First-principles data

At the harmonic transition-state theory on rev-vdW-DF2 level, the elementary step MoO₂I₂* + Al* → MoO₂I* + AlI* on Mo(111) (remark: this method missed its lab check on barriers; a pose with a barely broken bond is lower; the barrier may be far too high, as the path may not begin at the reactant's lowest pose) shows a log10 of the backward rate constant in site⁻¹ s⁻¹ at 300 °C and unit coverages of 8.4.
According to DFT-HSE06, the nitrogen-nitrogen pair (N_B–N_B) in h-BN (at the measured lattice, charge -1, spin 1/2, about C1 symmetry, nucleus: B with 3 N at 1.43 to 1.45 Å, 2.43 Å from the atom with the most spin) (remark: a lower, rearranged state exists) has a boron-11 quadrupole coupling constant (QCC) of 3.57 MHz, an EFG asymmetry parameter η of 0.05, a Voronoi spin population of the atom of 0.012 electrons, a Ns↑ − Ns↓ in the atom's PAW sphere of 0.003 electrons and a PAW-sphere p spin population of the atom of 0.008 electrons.
At the DD-r²SCAN level, a silicon-on-carbon antisite defect (Si_C) in β-SiC (spin state with total moment 1 μB for defect charge +1 and 0 μB for defect charge 0) shows an offset ΔQ of the potential energy curve minima for charge states +1 and 0 of 0.70 amu^½ Å and a peak atomic displacement for the +1/0 charge-state pair of 0.05 Å.
According to r²SCAN on HSE06 geometries, the lanthanum-carbon pair (La_Al–C_Al) in alpha-Al₂O₃ (charge +2, spin 1/2, about C1 symmetry, nucleus: C with 3 O at 1.28 to 1.30 Å, part of the defect, 2.64 Å from the atom with the most spin) (remark: in a test radical the isotropic part was over 25% off the all-electron value) has a ¹³C isotropic hyperfine parameter a_iso of 0.01 MHz and a dipolar part of the ¹³C hyperfine interaction, (A∥ − A_iso)/2 of 0.61 MHz.
According to G0W0@ωB97X-D3(BJ)//ωB97X-D3(BJ), gaseous CoF(CO)2 (name: dicarbonylfluorocobalt) (remark: not checked against measurements) has a BE of occupied level 1 (levels counted from the highest, degeneracies grouped) of 8.9 eV, a BE of occupied level 2 (levels counted from the highest, degeneracies grouped) of 9.1 eV, a BE of occupied level 3 (levels counted from the highest, degeneracies grouped) of 9.4 eV, a BE of occupied level 4 (levels counted from the highest, degeneracies grouped) of 9.7 eV, a BE of occupied level 5 (levels counted from the highest, degeneracies grouped) of 10.2 eV and a BE of occupied level 6 (levels counted from the highest, degeneracies grouped) of 10.5 eV.
According to DFT-r2SCAN, Liᵢ migration in Nb in No. 229 has a QTAIM charge of Li in the ground-state configuration of 0.76 e, a μ(Li) in the lowest-energy state of 0 μ_B, a relaxation volume in the lowest-energy state of 15.0 Å^3 and a nearest lithium-niobium separation in the lowest-energy state of 2.16 Å.
At the r²SCAN ΔSCF on HSE06 geometries level, an O atom (bonded to 3 Al at 1.77 to 1.79 Å; 1.7 Å from the defect's centre; 3.7 Å into the amorphous Al2O3 from the interface) at an O vacancy with added H (charge +3; 3.7 Å into the amorphous Al2O3 from the interface) in a stack of amorphous Al2O3 on amorphous InGaZn4O7 (remark: atoms' shifts narrowly missed their lab check; one small model of the interface; includes a wider rearrangement of the stack; atoms move off their sites; the passivant doesn't stay bonded at the defect; a lower structure may be missing) shows a defect-induced shift in the O 1s binding energy of the same atom of 1.41 eV.
At the DFT-HSE06 level, an adatom of Cl on free-standing monolayer WS2 (2H) under 4% biaxial tension (remark: not checked against measurements) shows an E_form (neutral, from Cl₂ gas) of 0.77 eV.
According to r²SCAN ΔSCF on r²SCAN+rVV10 geometries, a C atom (in C5CrO5; bonded to O and Cr; C-O 1.14 Å, C-Cr 1.93 Å; one of 4 alike) of the adsorbed product of the step Cr(CO)6 → Cr(CO)5* + CO on (1̄11)-oriented monoclinic HfO₂ after surface hydroxylation (2.3 × 10¹⁴ terminal and 2.3 × 10¹⁴ bridging OH groups/cm²) (0.76 nm⁻² coverage) (remark: its lab check passed, but had no case like this; the product may have lower forms; less sure, as electrons probably drifted into a level that the hole pulls down) has a C 1s binding energy (referenced to the vacuum level of the adsorbate-free surface, calibrated to one measured line) of 292.37 eV.
At the r²SCAN on r²SCAN+rVV10 geometries level, a surface Si atom (bonded to 4 Ni and Si, and to C and B of the adsorbate; level with the adsorbate-free surface's top heavy atom) beside intact adsorbed BMe3 on clean (010) face of orthorhombic NiSi (Pnma, shortest axis b) (0.89 nm⁻² coverage) (remark: the thin slab distorts; the surface is metastable, as it has a lower form) shows a ground-state partial charge on Si from Bader analysis of 0.66 e and a QTAIM charge of Si in the presence of the core hole, including the hole's charge of -0.18 e.
At the rev-vdW-DF2 level, an ordered monolayer of the phosphonic acid C12H27O3P (R-PO(OH)2 → RPO3H* + H*, R = dodecyl, H* on a surface anion) on bare (101̄0)-oriented GaN surface (remark: this kind of calculation missed its lab check; at one density or more, protons moved, so the layer isn't quite the equation's product) shows a SAM packing density with the lowest energy per adsorbate (2.43 vs 3.04 vs 4.06) of 3.04 molecules/nm².
At the DFT-r2SCAN level, an O atom (bonded to 2 Ga and 1 Zn at 1.83 to 2.04 Å) in amorphous Ga-Zn oxide (Ga:Zn = 1:2) (defect-free, quenched sample 4) (remark: such values missed their lab check; a learned potential made the glass; the sign means little, as η is near 1) shows a ¹⁷O C_Q of -4.47 MHz and an EFG asymmetry parameter η of 0.98.
According to PBEsol on r²SCAN geometries, Pt impurity in MoN in No. 62 (element-rich limits at μi = μi(pure element) or where a vacancy formation energy reaches zero, other compounds neglected) (remark: the same calculation in r2SCAN missed its lab check; the perfect host can distort, which makes this less sure; this route is in doubt) has an equilibrium Ea for Mo-vacancy-assisted diffusion from the ground-state site, Mo-rich of 3.50 eV and an equilibrium activation energy for diffusion by the Mo vacancy mechanism, relative to its most stable site (N-rich limit) of 2.43 eV.
According to RPBE//rev-vdW-DF2, the reaction NiCp(NO)* → Ni(NO)* + (Cp)* on Ni-terminated δ-Ni2Si(100) (axes b < a < c) precovered with 22.9 Ni per nm² (simulation cell of 1.05 nm² in the surface plane) (remark: the saddle has no imaginary mode on a rigid slab; the clean surface was searched harder than the layer) has a ΔETS relative to the clean surface (gas-phase reference for both) of -1.35 eV.
According to ωB97M(2) with measured sublimation enthalpies, the reaction 1/2 [Cu(Me-amd)]2(g) + 1/2 B2H6(g) → Cu(s) + BH2N(C(CH3)(NCH3))(CH3)(g) + 1/2 H2(g) (Me-amd: N,N'-dimethylacetamidinate) (remark: the same calculation in ωB97M-V missed its lab check) has a reaction enthalpy at 298 K of -0.72 eV.
According to HSE06 on r²SCAN+rVV10 geometries, polar orthorhombic (Pca21) ZrO2 ((011) film at +1% biaxial strain, lowest unconstrained path found for polarization reversal in 32 formula units) (remark: not checked against measurements; the saddle is unconfirmed) has a ΔEsw (switching barrier) of 16.1 meV per formula unit.